DFT results

[r2SCAN with HSE06 band edges] BaMg3N4Ti (No. 8), Mg monovacancy (V_Mg), 2a site at (0.37, 0, 0.19) (remark: further charges may be stable): trap level Et − Ev (+4/+2) = 0.77 eV, trap depth Ec − Et (+4/+2) = 2.56 eV, trap level Et − Ev (+2/−1) = 0.88 eV, trap depth Ec − Et (+2/−1) = 2.45 eV
[DD-RSH-CAM] BaCaMgPSb (No. 36), P monovacancy (V_P): trap level Et − Ev (+2/+1) = 0.26 eV, trap depth Ec − Et (+2/+1) = 1.17 eV, trap level Et − Ev (+1/0) = 1.19 eV, trap depth Ec − Et (+1/0) = 0.23 eV
[HSE] ZB AsIn, Sr on the In site (Sr_In): trap level Et − Ev (0/−1) = 0.33 eV, trap depth Ec − Et (0/−1) = 0.09 eV
[r2SCAN with HSE06 band edges] Bi6HfO16P2 (No. 5), Al on the Hf site (Al_Hf): trap level Et − Ev (0/−1) = 0.74 eV, trap depth Ec − Et (0/−1) = 3.38 eV
[r2SCAN with HSE06 band edges] NbO4Sb (No. 33), Nb self-interstitial (Nb_i) (remark: further charges may be stable): trap level Et − Ev (+5/0) = 2.76 eV, trap depth Ec − Et (+5/0) = 0.96 eV, trap level Et − Ev (0/−1) = 3.06 eV, trap depth Ec − Et (0/−1) = 0.66 eV
[DD-RSH-CAM] rock-salt PbTe (Fm-3m), Te vacancy (remark: further charges may be stable): trap level Et − Ev (+2/0) = 0.60 eV, trap depth Ec − Et (+2/0) = 0.33 eV
[r2SCAN with HSE06 band edges] β-O7Si2Y2 (No. 12), O self-interstitial (O_i) (remark: further charges may be stable): trap level Et − Ev (+2/0) = 1.55 eV, trap depth Ec − Et (+2/0) = 5.04 eV, trap level Et − Ev (0/−2) = 2.68 eV, trap depth Ec − Et (0/−2) = 3.92 eV
[HSE] Cu2BeSiTe4 (I-42m), interstitial H (remark: further charges may be stable): trap level Et − Ev (+1/−1) = 0.12 eV, trap depth Ec − Et (+1/−1) = 0.70 eV
[HSE] CdCu2S2SnTe2 (No. 42), F on the Te site (F_Te): trap level Et − Ev (+1/−1) = 0.35 eV, trap depth Ec − Et (+1/−1) = 0.21 eV
[r2SCAN with HSE06 band edges] chalcopyrite Ga0.5Al0.5N, Mn on the Ga site (Mn_Ga): trap level Et − Ev (+1/0) = 1.57 eV, trap level Et − Ev (0/−1) = 2.37 eV
[r2SCAN with HSE06 band edges] monoclinic Ga2O3, Ge on the Ga site (Ge_Ga), Wyckoff site 4i, x = 0.09, y = 0, z = 0.29 (remark: further charges may be stable): trap level Et − Ev (+1/0) = 4.15 eV; vs observed: Ga2O3 (β, C2/m): defect level below the conduction band = 30 meV (for Ge, donor, low donor concentration limit, approximate, temperature-dependent Hall effect)
[r2SCAN with HSE06 band edges] Wadsley–Roth Nb9O25P (No. 82), Mn on the Nb site (Mn_Nb), on the 8g position, fractional coordinates 0.11, 0.22, -0.01 (remark: further charges may be stable; By its imaginary polar vibration the perfect crystal would distort at 0 K, and these numbers are for the undistorted form): trap level Et − Ev (+2/−1) = 0.91 eV, trap depth Ec − Et (+2/−1) = 2.78 eV, trap depth Ec − Et (−1/−2) = 1.20 eV